PBEsol predicts that amorphous Ru₃₀Al₄₅N₂₅ (a-Ru₃₀Al₄₅N₂₅) (quenched from the melt) (remark: its elements have begun to separate, so it may depend on the cell's size; not fully relaxed; a learned potential made the glass) has a mass per unit volume of 5.85 g/cm³. PBEsol predicts that Zr randomly substituted for Rh in cubic Rh (space group Fm-3m) (defect-to-lattice-site ratio 12.0:100) has a theoretical density of 11.8 g/cm³ and a volumetric strain with respect to the ideal crystal with an equal number of sites (error bar of at least 0.5 percentage points) of 5.8 %. r²SCAN+rVV10 predicts that t-phase Hf₀.₅Zr₀.₅O₂ (P42/nmc) doped with 3.12% Sc (cation-site basis) and 1.56% F (anion-site basis) (zero stress, one Zr₁₆Hf₁₅ScO₆₃F special quasirandom structure (SQS)) has a calculated density of 8.121 g/cm³ and an effective polar-mode frequency of 168 1/cm. PBEsol predicts that S randomly substituted for Al in cubic Al (space group Fm-3m) (defect-to-lattice-site ratio 2.9:100) (remark: many defects may have changed form on relaxing) has a theoretical density of 2.76 g/cm³ and a volumetric strain with respect to the ideal crystal with an equal number of sites (error bar of at least 0.5 percentage points) of 0.9 %. r²SCAN+rVV10 predicts that wz-GaN:Mg,W with 12.5% Mg and 4.17% W as percentages of all cation sites (zero stress, one Ga₄₀Mg₆W₂N₄₈ special quasirandom structure (SQS)) has a calculated density of 5.919 g/cm³, an effective IR-active phonon frequency for E ⊥ c of 521 1/cm and an effective polar phonon frequency parallel to c of 485 1/cm.